Crystal & Symmetry & Functional & Remark & Energy of formation [eV/atom] \\
\hline
Cd5HgS5Se & P3m1 & LDA & - & -0.6 \\
YScCdAg & P4mm & SCAN+rVV10 & doubtful: it includes the strain energy of another functional's geometry & -0.4 \\